Computed values

A neutral missing oxygen atom (next to 2 Ge and 1 Sn) in ordered Sn0.5Ge0.5O2 [Pnc2] (24-atom cell) was studied in PBE, where its average outward displacement of the defect's nearest neighbors equals -0.025 Å and its largest displacement of a host atom equals 0.261 Å.
A neutral missing vanadium atom in wakefieldite (YVO4) (36-atom cell) was studied in PBEsol, where its average outward displacement of the defect's nearest neighbors equals -0.452 Å and its largest displacement of a host atom equals 1.740 Å.
A neutral missing zinc atom (site 1 of 2) in MnZnO2 [P1] (32-atom cell) was studied in PBE, where its average outward displacement of the defect's nearest neighbors equals 0.355 Å and its largest displacement of a host atom equals 0.548 Å.
Within PBEsol, a neutral missing silicon atom in SrAl2Si2 [P-3m1] (30-atom cell) is found to have an average outward displacement of the defect's nearest neighbors of -0.059 Å and a largest displacement of a host atom of 0.174 Å.
A neutral missing antimony atom in ordered AlSb0.5As0.5 [P-4m2] (32-atom cell) was studied in PBEsol, where its average outward displacement of the defect's nearest neighbors equals -0.471 Å and its largest displacement of a host atom equals 0.660 Å.
A neutral missing sulfur atom (site 6 of 8) in NbWMo2S8 [P1] (24-atom cell) was studied in r2SCAN+D3(BJ), where its average outward displacement of the defect's nearest neighbors equals -0.018 Å and its largest displacement of a host atom equals 0.056 Å.
Within PBEsol, a neutral missing tungsten atom in Ta2WC3 [P21/m] (24-atom cell) is found to have an average outward displacement of the defect's nearest neighbors of 0.007 Å and a largest displacement of a host atom of 0.171 Å.
A neutral Te vacancy (3-fold site) in GeSb2Se2Te2 [R3m] (28-atom cell) was studied in rVV10, where its average outward displacement of the defect's nearest neighbors equals -0.097 Å and its largest displacement of a host atom equals 0.230 Å.
Within PBEsol, a neutral missing oxygen atom (site 6 of 6) in ordered Ga1.5Al0.5O3 [Cm] (30-atom cell) is found to have an average outward displacement of the defect's nearest neighbors of -0.035 Å and a largest displacement of a host atom of 0.404 Å.
Within r2SCAN, a neutral missing gallium atom (site 2 of 5) in Ga5AlAs6 [P3m1] (36-atom cell) is found to have an average outward displacement of the defect's nearest neighbors of -0.155 Å and a largest displacement of a host atom of 0.194 Å.
A neutral missing sulfur atom in MnS [R-3m] (28-atom cell) was studied in PBEsol, where its average outward displacement of the defect's nearest neighbors equals -0.277 Å and its largest displacement of a host atom equals 0.743 Å.
A neutral silicon-on-germanium antisite (next to 3 Ge and 1 Pb) in PbSiGe2 [P3m1] (32-atom cell) was studied in PBEsol, where its average outward displacement of the defect's nearest neighbors equals -0.039 Å and its largest displacement of a host atom equals 0.051 Å.